Task: estimate the DFT-r2SCAN result for the (100) surface of Zr2WGe2 [P4/mbm] (10.2 Å film).
Answer: WF 3.98 eV

Q: What does BLYP give for a (001) film of La3Ni3Ge2 (about 8 Å thick (on the ordered crystal's own axes))?
A: The WF is 3.12 eV.

Task: estimate the DFT-PBEsol result for the (10-10) surface plane of YPd$_{2}$Sn [P6$_{3}$/mmc] (11.8-Å-thick slab).
Answer: WF 3.64 eV

Q: What does DFT-HSE06 give for a (110) slab of Sc$_{2}$HfCu (thickness: approx. 9 Å, indexing: ordered cell, substitution: Au for outermost Cu)?
A: The WF is 3.36 eV.